{"formula": "zinc-blende CSi", "case": "cobalt at the carbon position, charge state +1, off-site Co (interstitial–vacancy-like), free-carrier scattering neglected, defect concentration 1×10²⁰ cm⁻³", "xc": "HSE06 (partly with r²SCAN force constants) + T-matrix and Boltzmann transport", "remark": "the same calculation in r2SCAN missed its lab check on dopants that give free carriers; the defect's scattering is probably a little low; from a small supercell, whose images affect the defect strongly; rough, as a distortion around the defect is nearly unstable", "mean phonon-defect scattering rate τ⁻¹ at a frequency of 2 THz [ns⁻¹]": 4.1, "mean phonon-defect scattering rate τ⁻¹ at a frequency of 3 THz [ns⁻¹]": 290, "mean phonon-defect scattering rate τ⁻¹ at a frequency of 4 THz [ns⁻¹]": 23, "mean phonon-defect scattering rate τ⁻¹ at a frequency of 6 THz [ns⁻¹]": 240, "mean phonon-defect scattering rate τ⁻¹ at a frequency of 8 THz [ns⁻¹]": 170, "mean phonon-defect scattering rate τ⁻¹ at a frequency of 12 THz [ns⁻¹]": 140}